First-principles data

GGA-PBEsol predicts that Fe5NiAl6(010) (Cmmm) (slab thickness = 6.0 Å) has an average nearest-neighbor distance of 2.436 Å, a distance between the top and bottom atomic planes of the slab of 4.333 Å and a shortest nearest-neighbor distance of 2.403 Å. GGA-PBEsol predicts that PrAgSb2(100) (P4/nmm) (slab thickness = 4.3 Å) has an average nearest-neighbor distance of 2.855 Å, a distance between the top and bottom atomic planes of the slab of 3.089 Å and a shortest nearest-neighbor distance of 2.705 Å. GGA-PBEsol gives a (110) film of Ti3Co2Cu (about 8 Å thick, with Ir for the outermost Co) an average nearest-neighbor distance of 2.524 Å, an out-of-plane distance between the outermost atoms of 6.705 Å and a nearest-neighbor distance between a substituted site and the rest of the film of 2.496 Å. r²SCAN predicts that Fr4HfTe4(110) (I-42m) (slab thickness = 21.9 Å) has an average nearest-neighbor distance of 3.266 Å, a distance between the top and bottom atomic planes of the slab of 21.51 Å and a shortest nearest-neighbor distance of 2.690 Å.